{"formula": "transition state for gas-phase ligand exchange between BBr₃ and SiCl₄ to give BBr₂Cl and SiBrCl₃", "case": "singlet path", "xc": "ωB97X-D3(BJ)", "r(B–Br) for the bond being broken [Å]": 2.07, "B-Br Mayer bond order (breaking bond)": 0.88, "r(Si–Cl) for the bond being broken [Å]": 2.32, "Si-Cl Mayer bond order (breaking bond)": 0.69, "length of the forming B–Cl bond [Å]": 1.93, "Mayer bond order of the developing boron–chlorine bond": 0.84}